Calculated properties

C6H6O7 (P212121, No. 19) | r2SCAN+rVV10 shifted to the HSE06 gap | onset of direct absorption at 1 per μm: 6.39 eV | calculated onset above band gap: 0.13 eV | onset of direct absorption at 10 per μm: 6.88 eV | direct absorption at 589 nm: 0.00 per μm | efficiency of an ideal solar cell 0.5 μm thick by direct absorption: 0.0 %